First-principles data

anatase TiO₂ supercell of 16 formula units with 1 In and 1 Ta substituting for Ti, most stable configuration found, stress-free, Pm symmetry by r2SCAN+rVV10 (remark: not checked against measurements) -> O weight at the valence band maximum (VBM) 0.96, Ti contribution to the conduction band minimum 0.98
perovskite SrTiO₃ with 4 Sr replaced by Ba and 4 Ti by Hf in a supercell of 8 formula units, single SQS, unstressed, space group Cc (No. 9) by r2SCAN+rVV10 (remark: not checked against measurements) -> O weight at the valence band maximum (VBM) 0.97, Ti contribution to the conduction band minimum 0.82, O contribution to the conduction band minimum 0.08, Hf contribution to the conduction band minimum 0.07
C-doped BaZrO₃ perovskite (1 C replacing Zr per 8 f.u.), relaxed to zero stress, R3m symmetry by r2SCAN+rVV10 (remark: not checked against measurements; its symmetry isn't settled) -> O weight at the valence band maximum (VBM) 0.99, Zr contribution to the conduction band minimum 0.88, Ba contribution to the conduction band minimum 0.06, O contribution to the conduction band minimum 0.05